Calculated properties

- gas-phase dissociative electron attachment e⁻ + AlMe2(SH) → AlMe(SH) + CH3⁻: CCSD(T)//ωB97X-D3(BJ) (remark: not checked against measurements) 0 K thermochemical threshold energy 3.47 eV
- gas-phase dissociative electron attachment e⁻ + Ru(iPrCp) → Ru⁻ + iPrCp: r²SCAN-D4//ωB97X-D3(BJ) (remark: not checked against measurements; an atom's spin-orbit lowering may be too small) 0 K thermochemical threshold energy 2.27 eV
- the gas-phase dissociative ionization e⁻ + Ge(OEt)3 → Ge(OEt)2 + OEt⁺ (rearranged) + 2 e⁻: ωB97M-V//ωB97X-D3(BJ) (remark: not checked against measurements) 0 K thermochemical threshold energy 7.66 eV
- ionizing collision of an electron with a free WOBr molecule producing WO + Br⁺ + 2e: r²SCAN-D4//ωB97X-D3(BJ) (remark: not checked against measurements; a ground state's spin is unsure) 0 K thermochemical threshold energy 16.17 eV